DFT results

Within optB88-vdW//rev-vdW-DF2, the step from cyclo[C(C(CH3)2)CHCHC(CH3)CHCH]* and O* (initial state) to cyclo[C(C(CH2)(CH3))CHCHC(CH3)CHCH]* and OH* (final state) on the Ru(10-11) facet (remark: the same calculation in rev-vdW-DF2 missed its lab check) is found to have an activation energy relative to the separately adsorbed reactants of 1.26 eV.